Compound, System, Functional, Remark, Result
dissociation of adsorbed N2H4 into adsorbed NH2NH and H on O-precovered Ru(0001) (5.9 O atoms per nm²), slab area 1.02 × 10⁻¹⁴ cm² per cell, optB88-vdW//rev-vdW-DF2, the same calculation in rev-vdW-DF2 missed its lab check on clean surfaces' barriers, "forward activation barrier from the adsorbed reactant 1.13 eV; reverse barrier height, Eb,rev, from products at infinite separation on the surface 1.29 eV; transition-state destabilization relative to the clean surface, both energies referenced to the gas (positive = less stable) 0.09 eV"
reaction Al(CH3CH(CH2)CH3)(dmap)* → Al(dmap)* + CH3CH(CH2)CH3* on Al-terminated Ni2Al3(10-11), dmap: 1-dimethylamino-2-propoxide, RPBE//rev-vdW-DF2, -, forward activation barrier from the adsorbed reactant 1.23 eV
reaction Al(CH3)2Cl* → Al(CH3)2* + Cl* on Al-terminated θ-CuAl2(001) precovered with 1.1 iPr-amd per nm², "1.83 nm² cell, iPr-amd: N,N'-diisopropylacetamidinate", optB88-vdW//rev-vdW-DF2, the same calculation in rev-vdW-DF2 missed its lab check on clean surfaces' barriers, "forward activation barrier from the adsorbed reactant 0.22 eV; apparent activation barrier, referenced to the gas-phase reactant -1.27 eV"
reaction AlH3(N(CH3)3)* → AlH2(N(CH3)3)* + H* on Al-terminated Al3Ta(110) precovered with 17.2 Al per nm², slab area 1.4 × 10⁻¹⁴ cm² per cell, RPBE//rev-vdW-DF2, -, "forward activation barrier from the adsorbed reactant 0.37 eV; apparent activation barrier, referenced to the gas-phase reactant 0.36 eV"
"step in which adsorbed cyclo[CH(SiI)CHCHCHCH] gives up I to the mixed Ni/Si-terminated NiSi(010) surface (axes b < a < c), leaving cyclo[CH(Si)CHCHCHCH]*", -, r²SCAN+rVV10//rev-vdW-DF2, the same calculation in rev-vdW-DF2 missed its lab check; the saddle has no imaginary mode on a rigid slab, forward activation barrier from the adsorbed reactant 0.39 eV
Si3H8* → SiH3SiHSiH3* + H* on the Si-terminated CoSi2(111) surface with 1.3 iPr-amd/nm² preadsorbed, "1.49 nm² cell, iPr-amd: N,N'-diisopropylacetamidinate", rev-vdW-DF2, this method missed its lab check on clean surfaces' barriers, "forward activation barrier from the adsorbed reactant 0.65 eV; apparent activation barrier, referenced to the gas-phase reactant 0.26 eV"
the reaction Mo(N(CH3)2)4* → Mo(N(CH3)2)3* + N(CH3)2* on Si-terminated tetragonal MoSi2(112) precovered with 1.2 N(CH3)2 per nm², 1.65 nm² cell, RPBE//rev-vdW-DF2, "the saddle has no imaginary mode on a rigid slab; the barrier may be too low, as DFT didn't follow the whole path", "forward activation barrier from the adsorbed reactant 0.00 eV; reverse barrier height, Eb,rev, from products at infinite separation on the surface 2.73 eV; apparent activation barrier, referenced to the gas-phase reactant -0.15 eV"
reaction Hf(N(CH3)2)Cp(NH)* → Hf(N(CH3)2)CpN* + H* on Hf/N-terminated HfN(100), -, r²SCAN+rVV10//rev-vdW-DF2, "the same calculation in rev-vdW-DF2 missed its lab check; the barrier may be too low, as DFT didn't follow the whole path", forward activation barrier from the adsorbed reactant 1.53 eV
elementary step Mo(CO)6* + * → Mo(CO)5* + CO* on Si-terminated Mo5Si3(110), -, rev-vdW-DF2, this method missed its lab check, "forward activation barrier from the adsorbed reactant 0.57 eV; apparent activation barrier, referenced to the gas-phase reactant 0.21 eV"
the reaction AlH(dmap)* → AlH* + dmap* on Ni(111), dmap: 1-dimethylamino-2-propoxide, RPBE//rev-vdW-DF2, DFT didn't follow the whole path, forward activation barrier from the adsorbed reactant 0.28 eV
the reaction NiCp(NO)* → Ni(Cp)* + NO* on Si-terminated NiSi2(111) precovered with 5.2 I per nm², 1.15 nm² cell, rev-vdW-DF2, this method missed its lab check on clean surfaces' barriers; an adsorbed state may be short-lived, forward activation barrier from the adsorbed reactant 0.51 eV
reaction Ru(C6H6)(chd)* → Ru(cyclo[CCHCHCHCHCH])(chd)* + H* on Al-terminated RuAl(100) precovered with 14.9 Al per nm², "1.61 nm² cell, chd: 1,3-cyclohexadiene", optB88-vdW//rev-vdW-DF2, the same calculation in rev-vdW-DF2 missed its lab check on clean surfaces' barriers; the layer is metastable, "forward activation barrier from the adsorbed reactant 1.05 eV; apparent activation barrier, referenced to the gas-phase reactant 0.08 eV"